First-principles data

| Compound | Space group | Theory | Remark | ΔE_mix vs. Cmcm Ti₄SiN₂ and Cmcm Ti₄SiC₂ [meV/atom] |
|---|---|---|---|---|
| monoclinic CN₃Si₂Ti₈ | Cm | vdW-DF3-opt2 | doubtful: it includes the strain energy of another functional's geometry | -6.568 |
| Ti8Si2C3N | Cm | vdW-DF3-opt2 | doubtful: it includes the strain energy of another functional's geometry | -6.915 |